## cubic Cu (Fm3̄m), Cl-S pair (Cl on Cu's site and S on Cu's site), 108-site supercell, pair separation 3.39 Å, lattice-site separation 3.57 Å, 4 common host neighbors
r2SCAN results
remark: this method missed its lab check on indium's pairs in Cu and Ag; the interaction reaches far, so further shells and periodic images may matter
binding energy Eb (positive values indicate an attractive interaction): 0.226 eV

## Ir (Fm-3m), Ti-O pair (Ti on Ir's site and O off-centre on a vacant Ir site), 108-site supercell, 4.29 Å apart, on lattice sites 4.72 Å apart, sharing 1 host neighbour, O beside 3 Ir
PBEsol on rescaled r2SCAN geometries results
remark: the same calculation in r2SCAN missed its lab check on indium's pairs in Cu and Ag; may include binding to the vacancy beside O; the interaction reaches far, so further shells and periodic images may matter
binding energy Eb (positive values indicate an attractive interaction): 0.044 eV